{"compound": "low quartz (O2Si)", "system": "Zr substitutional on Si complexed with a F interstitial", "method": "HSE06", "remark": "Zr_Si–F_i can rearrange into a lower defect; shallow levels aren't counted", "minimum stable charge [e]": -1}
{"compound": "Mo2S4V", "space_group": "C2/m, monoclinic", "system": "(2 0 -1) surface plane, top layer S, then S and Mo", "method": "r2SCAN", "outward relaxation of surface S atoms relative to the slab center [Å]": 0.03}
{"compound": "CuHfS4Y", "space_group": "Imma, orthorhombic", "system": "(1 1 0) surface plane, top layer a half-occupied layer of Cu, then YHfS4, from the bulk band edges", "method": "HSE06", "VBM depth below vacuum [eV]": 5.60}
{"compound": "CsSe3Te", "space_group": "P2_1/c, monoclinic", "system": "Br substitutional on Se, Wyck. 4e, frac. coords [0.35, 0.01, 0.71]", "method": "HSE06", "remark": "further charges may be stable", "E(−/+) - E_VBM [eV]": 0.43, "E_CBM - E(−/+) [eV]": 0.87}
{"compound": "L12 IrMn3", "system": "dilute Cr dopant", "method": "r2SCAN", "remark": "it replaces Mn", "solution energy E_sol at solute saturation [eV]": 0.08, "solute relaxation volume [Å³ per solute atom]": 0.3, "μ_solute [μB]": -3.1}
{"compound": "Mg4SeTe3", "space_group": "P-4m2, tetragonal", "system": "(1 1 4) surface plane, top layer Mg4SeTe3, then Mg4SeTe3", "method": "r2SCAN+rVV10", "tensile surface stress τ averaged over in-plane directions [N/m]": 0.2}
{"compound": "MgTaBiO6", "space_group": "P42/mnm", "system": "random alloy", "method": "HSE06", "theoretical bandgap [eV]": 2.34}
{"compound": "LiMnPO4", "space_group": "Cmcm", "system": "(010) surface, ending in half a plane of O over Li", "method": "r2SCAN+U", "bulk CBM minus lowest unoccupied surface-state energy [eV]": 0.53, "tensile surface stress τ averaged over in-plane directions [N/m]": 2.4}
{"compound": "Sb2S2.688Se0.312", "space_group": "Pnma", "system": "random alloy", "method": "HSE06", "theoretical band gap in the presence of spin-orbit coupling [eV]": 1.73, "theoretical minimum direct band gap [eV]": 1.91, "theoretical bowing constant of the band gap [eV]": 0.25}
{"compound": "Bi25GaO39", "space_group": "P1, triclinic", "system": "Ga on the Bi site, 1a (0.25, 0.07, 0.58)", "method": "r2SCAN with HSE06 band edges", "remark": "further charges may be stable", "0–0 transition energy for hole capture starting from charge state -2 [eV]": 2.49, "Franck–Condon shift for hole capture at charge -2 [eV]": 0.81, "mean energy of the phonons coupled to hole capture by a centre of charge -2 [meV]": 45, "lower-bound estimate of the Huang–Rhys parameter S for hole trapping in charge state -2": 17.9, "classical energy barrier for hole capture by multiphonon emission at charge -2 [eV]": 0.87, "vertical emission energy for radiative hole capture by the -2 state [eV]": 1.68}
{"compound": "RbLiF2", "space_group": "C2/c", "system": "(001) surface, ending in Rb over F, from the bulk band edges", "method": "r2SCAN", "CBM depth below vacuum [eV]": -0.39}
{"compound": "Al7GaO12", "space_group": "R-3, rhombohedral", "system": "F substitutional on O, 18f site at (0.0, 0.16, 0.25), most favorable growth conditions for the defect", "method": "r2SCAN with HSE06 band edges", "remark": "further charges may be stable", "energy of defect formation with the Fermi level at the gap centre [eV]": 0.79}